DFT results

The V_Ga–B_Ga center in α-gallium nitride (charge -3, C1 symmetry, local vibrational mode: the 6th highest of 6 found about its light atoms, in a phonon gap) was studied in r2SCAN (remark: its lab check passed, but had no case like this; the defect has a further local mode, which wasn't calculated; further local modes may be missing), where its harmonic frequency ω equals 462 1/cm, its harmonic vibrational frequency with the defect's ¹¹B replaced by ¹⁰B equals 466 1/cm and its harmonic wavenumber after ¹⁴N → ¹⁵N isotope substitution at an N site 1.73 Å from the defect B atom equals 455 1/cm.

Within rev-vdW-DF2, the band of the antisymmetric deformation of CH3 bonded to N (the lower in wavenumber of 2 such; 2 modes per cell) at the reacting site before the step NMe2* + H* → HNMe2 (earlier: HNMe2 dissociates at a bond to H) on bare Ru(0001) (1.0 nm² cell) (remark: such values missed their lab check in r2SCAN+rVV10) is found to have an intensity-weighted ⟨ν̃_harm⟩ of 1333 1/cm.

Within PBEsol at r2SCAN's lattice, the Oᵢ–Liᵢ center in silicon-I (charge +1, Cs symmetry, local vibrational mode: the 2nd highest of 4) is found to have a harmonic vibrational frequency (64-site supercell, single k-point) of 578 1/cm.

The Hᵢ–Y_Sn center in alpha-tin monoxide (charge 0, C4v symmetry, local vibrational mode: the highest of 2, mainly a stretch of Y-H) was studied in PBEsol at r2SCAN's lattice, where its harmonic frequency ω equals 1295 1/cm.

The band of the Hf-N stretch of N bonded to two C and Hf (mixed with the rock of CH3 bonded to N; one mode per cell) at the reacting site after the step O-Hf(C5H5)(NMe2)2* → O-HfH(C5H5)(NMe2)* + MeN=CH2 (earlier: HfCp(NMe2)3 binds at O-H and loses NMe2 as HNMe2) on α-cristobalite SiO₂(101) surface with 4.9 single silanol groups per nm² (1.6 nm² cell) was studied in PBEsol (remark: such values missed their lab check in r2SCAN+rVV10; the product may have lower forms), where its harmonic frequency ω equals 527 1/cm.

gaseous TeOBr (name: bromooxotellurium) was studied in ωB97X-D3(BJ), where its harmonic vibrational frequency of mode 1 of 3 (ascending order) equals 180 1/cm, its harmonic vibrational frequency of mode 2 of 3 (ascending order) equals 276 1/cm and its harmonic vibrational frequency of mode 3 of 3 (ascending order) equals 873 1/cm.

Hᵢ in zinc-blende cadmium telluride [F4̄3m] (charge +1, C3v symmetry, local vibrational mode: the highest of 2, mainly a stretch of Te-H) was studied in RPBE at r2SCAN's lattice, where its harmonic vibrational frequency (64-site supercell, single k-point) equals 1965 1/cm.

Within r2SCAN, interstitial H next to interstitial N in 4H-SiC [P63mc] (4H polytype, charge +1, Cs symmetry, local vibrational mode: the 3rd highest of 5, mainly a stretch of C-N) is found to have a harmonic frequency ω of 1386 1/cm, a ν̃_harm (¹⁴N → ¹⁵N at the defect's N) of 1364 1/cm and an ω_harm (one ¹²C → ¹³C, 1.09 Å from defect H) of 1358 1/cm.

gaseous VS2 (name: vanadium disulfide) was studied in ωB97X-D3(BJ), where its harmonic vibrational frequency of mode 1 of 3 (ascending order) equals 166 1/cm, its harmonic vibrational frequency of mode 2 of 3 (ascending order) equals 591 1/cm and its harmonic vibrational frequency of mode 3 of 3 (ascending order) equals 644 1/cm.

Within RPBE at r2SCAN's lattice, the Hᵢ–B_C center in carbon (C) [Fd3̄m] (charge 0, C1 but nearly Cs symmetry, local vibrational mode: the 2nd highest of 3) is found to have a harmonic frequency ω of 2069 1/cm.

The V_O–N_O center in IGZO (InGaZnO₄) [P2/m] (Ga and Zn ordered in rows, charge +1, Cs symmetry, local vibrational mode: the only one) was studied in PBEsol at r2SCAN's lattice (remark: its lab check passed, but had no case like this), where its harmonic frequency ω equals 778 1/cm.

Within HSE06 at r2SCAN's lattice, C_As in CuAu-I ordered In₀.₅Ga₀.₅As [P4̄m2] (In and Ga in alternate (001) planes (the real alloy is mostly random), charge -1, C2v symmetry, local vibrational mode: the 3rd highest of 3) is found to have a harmonic vibrational frequency (64-site supercell, single k-point) of 514 1/cm.

gaseous BHCl2 (name: dichloroborane) was studied in ωB97X-D3(BJ), where its harmonic vibrational frequency of mode 1 of 6 (ascending order) equals 293 1/cm, its harmonic vibrational frequency of mode 2 of 6 (ascending order) equals 754 1/cm, its harmonic vibrational frequency of mode 3 of 6 (ascending order) equals 800 1/cm, its harmonic vibrational frequency of mode 4 of 6 (ascending order) equals 918 1/cm, its harmonic vibrational frequency of mode 5 of 6 (ascending order) equals 1114 1/cm and its harmonic vibrational frequency of mode 6 of 6 (ascending order) equals 2717 1/cm.

The S_P–C_P center in zinc-blende indium phosphide (charge 0, Cs symmetry, local vibrational mode: the 3rd highest of 3, mainly a stretch of In-C) was studied in r2SCAN, where its harmonic frequency ω equals 508 1/cm, its harmonic vibrational frequency (64-site supercell, single k-point) equals 516 1/cm and its harmonic vibrational wavenumber after ¹²C → ¹³C isotopic substitution of the defect's C equals 489 1/cm.

Within r2SCAN, Hᵢ in 2H-tungsten disulfide [P6₃/mmc] (2H polytype, at the measured lattice, charge -1, Cs symmetry, local vibrational mode: the 2nd highest of 4, a bend or wag of H across its bond to S) is found to have a harmonic frequency ω of 808 1/cm, a harmonic frequency with the defect's H replaced by D of 581 1/cm and a harmonic vibrational wavenumber after ³²S → ³⁴S substitution of one S atom 1.48 Å from the H of the defect of 807 1/cm.

The Hᵢ–V_Zr center in ordered Hf₀.₅Zr₀.₅O₂ [Pc] (polar orthorhombic phase, Hf and Zr in alternate (001) planes, charge -1, C1 symmetry, local vibrational mode: the highest of 3, mainly a stretch of O-H) was studied in r2SCAN, where its harmonic frequency ω equals 3529 1/cm, its harmonic frequency with the defect's H replaced by D equals 2569 1/cm and its harmonic LVM frequency with one ¹⁶O located 0.98 Å from the defect H replaced by ¹⁸O equals 3518 1/cm.

Within ωB97X-D3(BJ), gaseous CBr3⁻ (singlet, anion of: tribromomethyl radical) is found to have a harmonic vibrational frequency of mode 1 of 6 (ascending order) of 141 1/cm, a harmonic vibrational frequency of mode 2 of 6 (ascending order) of 141 1/cm, a harmonic vibrational frequency of mode 3 of 6 (ascending order) of 192 1/cm, a harmonic vibrational frequency of mode 4 of 6 (ascending order) of 493 1/cm, a harmonic vibrational frequency of mode 5 of 6 (ascending order) of 516 1/cm and a harmonic vibrational frequency of mode 6 of 6 (ascending order) of 516 1/cm.

The band of the Si-N stretch of NH2 bonded to Hf and Si (mixed with the motion of the slab's own bonds; one mode per cell) at the reacting site after the step N-H* + Hf(NMe2)4 → N-Hf(NMe2)3* + HNMe2 on (0001)-oriented β-Si₃N₄ with 6.0 NH₂ and 6.0 NH surface species per nm² (1.5 nm² cell) was studied in r2SCAN+rVV10 (remark: such values missed their lab check in r2SCAN+rVV10; the product may have lower forms), where its harmonic frequency ω equals 792 1/cm and its vibrational wavenumber in the harmonic approximation with hydrogen exchanged for deuterium equals 769 1/cm.

Within ωB97X-D3(BJ), gaseous NFBr2 (name: dibromofluoroamine) is found to have a harmonic vibrational frequency of mode 1 of 6 (ascending order) of 181 1/cm, a harmonic vibrational frequency of mode 2 of 6 (ascending order) of 300 1/cm, a harmonic vibrational frequency of mode 3 of 6 (ascending order) of 364 1/cm, a harmonic vibrational frequency of mode 4 of 6 (ascending order) of 567 1/cm, a harmonic vibrational frequency of mode 5 of 6 (ascending order) of 725 1/cm and a harmonic vibrational frequency of mode 6 of 6 (ascending order) of 932 1/cm.

Within HSE06 at r2SCAN's lattice, the Nᵢ–Nᵢ center in monoclinic hafnium oxide (charge 0, C1 symmetry, local vibrational mode: the only one, mainly a stretch of N-N) (remark: its lab check passed, but had no case like this) is found to have a harmonic frequency ω of 2303 1/cm.

Interstitial C in monoclinic ZrO2 [P21/c] (charge +4, C1 symmetry, local vibrational mode: the 2nd highest of 4) was studied in RPBE at r2SCAN's lattice (remark: its lab check passed, but had no case like this; the structure may be metastable in r2SCAN), where its harmonic frequency ω equals 1387 1/cm.

Within ωB97X-D3(BJ), gaseous InBrI (name: bromoiodoindium) is found to have a harmonic vibrational frequency of mode 1 of 3 (ascending order) of 53 1/cm, a harmonic vibrational frequency of mode 2 of 3 (ascending order) of 198 1/cm and a harmonic vibrational frequency of mode 3 of 3 (ascending order) of 260 1/cm.

A gain peak (mostly the antisymmetric C-H stretch of CH3 bonded to Si; the higher in wavenumber of 2 such) in the infrared difference spectrum (after less before, reacting groups only, field normal to the surface, 20 cm-1 line width) of the step O-H* + SiMe2(NMe2)2 → O-SiMe2(NMe2)* + HNMe2 on OH-terminated α-Al₂O₃(0001) with 15.3 bridging OH nm⁻² (1.4 nm² cell) was studied in r2SCAN+rVV10 (remark: such values missed their lab check in r2SCAN+rVV10; the product may have lower forms), where its harmonic frequency ω equals 3109 1/cm.

Within RPBE at r2SCAN's lattice, P on Ge's site next to interstitial H in zinc-blende SiGe [F-43m] (an ordered alloy, charge 0, C3v symmetry, local vibrational mode: the 3rd highest of 4, 2-fold degenerate) is found to have a harmonic vibrational frequency (64-site supercell, single k-point) of 439 1/cm.

Within PBEsol, the band of the up-and-down vibration of H bonded to three Cu (one mode per cell) at the reacting site after the step EtSH → SEt* + H* (EtSH dissociates at a bond to H) on clean Cu(111) (0.9 nm² cell) (remark: such values missed their lab check in r2SCAN+rVV10; the product may have lower forms) is found to have a harmonic frequency ω of 1102 1/cm.

Within r2SCAN+rVV10, the band of the rock of CH3 bonded to N (mixed with the antisymmetric N-C stretch of CH3 bonded to N; the 2nd highest in wavenumber of 3 such; 10 modes per cell) at the reacting site after the step N-H* + Hf(NMe2)4 → N-Hf(NMe2)3* + HNMe2 on NH₂/H-terminated AlN(101̄0) (one NH₂ on each surface Al, one H on each surface N) (0.9 nm² cell) (remark: noisy force constants; the product may have lower forms) is found to have an intensity-weighted ⟨ν̃_harm⟩ of 1127 1/cm and a vibrational wavenumber in the harmonic approximation with hydrogen exchanged for deuterium of 925 1/cm.

gaseous HfS2⁺ (doublet, cation of: hafnium disulfide) was studied in ωB97X-D3(BJ), where its harmonic vibrational frequency of mode 1 of 3 (ascending order) equals 155 1/cm, its harmonic vibrational frequency of mode 2 of 3 (ascending order) equals 332 1/cm and its harmonic vibrational frequency of mode 3 of 3 (ascending order) equals 538 1/cm.

The band of the antisymmetric N-H stretch of NH2 bonded to Si (2 modes per cell) on a-Si₂N₂O with NH₂, OH and NH surface densities of 1.7, 3.4 and 3.4 nm⁻² (1.2 nm² cell) was studied in r2SCAN+rVV10 (remark: such values missed their lab check in r2SCAN+rVV10; one small patch, and a learned potential made the glass), where its intensity-weighted ⟨ν̃_harm⟩ equals 3602 1/cm, its anharmonic wavenumber estimated from a Morse potential equals 3445 1/cm and its vibrational wavenumber in the harmonic approximation with hydrogen exchanged for deuterium equals 2655 1/cm.

Within ωB97X-D3(BJ), gaseous CoF(OH)⁻ (triplet, anion of: fluoro(hydroxo)cobalt) is found to have a harmonic vibrational frequency of mode 1 of 6 (ascending order) of 151 1/cm, a harmonic vibrational frequency of mode 2 of 6 (ascending order) of 163 1/cm, a harmonic vibrational frequency of mode 3 of 6 (ascending order) of 488 1/cm, a harmonic vibrational frequency of mode 4 of 6 (ascending order) of 606 1/cm, a harmonic vibrational frequency of mode 5 of 6 (ascending order) of 636 1/cm and a harmonic vibrational frequency of mode 6 of 6 (ascending order) of 3859 1/cm.

The band of the bend of SiH bonded to two Cl and Si (the lower in wavenumber of 2 such; one mode per cell) at the reacting site after the step SiH2Cl2(g) → SiHCl2* + H* (at the two atoms of one dimer (bare Si and bare Si)) on clean Si0.25Ge0.75(001)-2×1 (2.5 nm² cell) was studied in PBEsol (remark: the product may have lower forms), where its harmonic frequency ω equals 705 1/cm.

gaseous GeH3⁻ (singlet, anion of: germyl radical) was studied in ωB97X-D3(BJ), where its harmonic vibrational frequency of mode 1 of 6 (ascending order) equals 830 1/cm, its harmonic vibrational frequency of mode 2 of 6 (ascending order) equals 906 1/cm, its harmonic vibrational frequency of mode 3 of 6 (ascending order) equals 907 1/cm, its harmonic vibrational frequency of mode 4 of 6 (ascending order) equals 1800 1/cm, its harmonic vibrational frequency of mode 5 of 6 (ascending order) equals 1800 1/cm and its harmonic vibrational frequency of mode 6 of 6 (ascending order) equals 1809 1/cm.

Within r2SCAN+rVV10, the band of the Ge-H stretch of GeH bonded to three Ge (3 modes per cell) at the reacting site after the step Si2H6(g) → Si2H5* + H* (at two bonded surface atoms (bare Ge and bare Ge)) on otherwise H-terminated Ge(110) (1.4 nm² cell) (remark: the product may have lower forms) is found to have an intensity-weighted ⟨ν̃_harm⟩ of 2058 1/cm, an anharmonic wavenumber estimated from a Morse potential of 1978 1/cm and a vibrational wavenumber in the harmonic approximation with hydrogen exchanged for deuterium of 1465 1/cm.